{"formula": "PdNi4", "sg": "C2/m, #12", "xc": "GGA-PBEsol", "cell length a [angstrom]": 8.342, "b-axis lattice constant [angstrom]": 2.553, "lattice parameter c [angstrom]": 6.164, "ρ [g/cc]": 10.02, "mean nearest-neighbour (NN) spacing [angstrom]": 2.441, "conventional-cell β [degrees]": 120.5}
{"formula": "SrRhGe3", "sg": "I4mm", "xc": "HISS", "density of states within about 0.2 eV of the Fermi energy [states/eV per atom]": 0.283}
{"formula": "AsS", "sg": "P212121", "case": "O substituting for S (site 1 of 2), 1 in 16", "xc": "HSE06+D3(BJ)", "remark": "doubtful: it includes the strain energy of another functional's geometry", "energy of substitution [eV]": -1.15}
{"formula": "Pb2GeBr6", "sg": "P-31m, #162", "case": "neutral missing Pb atom (VPb), 27-atom cell, from the pure elements", "xc": "rVV10", "remark": "doubtful", "formation enthalpy [eV]": 3.50}
{"formula": "CoNiCu4", "sg": "Cm, #8", "case": "(010) face, 4.9 Å film", "xc": "r²SCAN", "surface formation energy [J m⁻²]": 1.94}
{"formula": "NbVW2", "sg": "F-43m, #216", "case": "Fe at the W position (Fe_W) (next to 4 V and 4 W), 6.25% Fe", "xc": "r2SCAN+rVV10", "density of states within about 0.4 eV of the Fermi energy [states/eV per atom]": 0.769}
{"formula": "SnGe3S4Se4", "sg": "P222", "xc": "rVV10", "calculated energy gap [eV]": 0.72}
{"formula": "ZrCrNi4", "sg": "F-43m, #216", "xc": "MS1", "remark": "not the ground state", "density of states within about 0.4 eV of the Fermi energy [states/eV per atom]": 0.817, "near-E_F spin polarization [%]": 0.96, "highest spin magnetic moment among all atomic sites [μB]": 3.504}
{"formula": "Cs2ThI2Br4", "sg": "I4/mmm, #139", "xc": "BEEF-vdW", "cell volume per atom [A^3/atom]": 47.4}
{"formula": "CaLa2Zn", "sg": "Immm, #71", "case": "neutral missing Ca atom (VCa), 36-atom cell, from the pure elements", "xc": "GGA-PBEsol", "formation enthalpy [eV]": 1.55}
{"formula": "WSi2C3", "sg": "P3m1, #156", "case": "neutral H at an interstitial site (H_i), 24-atom cell, from the pure elements", "xc": "GGA-PBEsol", "formation enthalpy [eV]": 0.01}
{"formula": "La6RuTe5", "sg": "C2/m, #12", "xc": "GGA-PBEsol", "enthalpy of formation [eV per atom]": -1.34}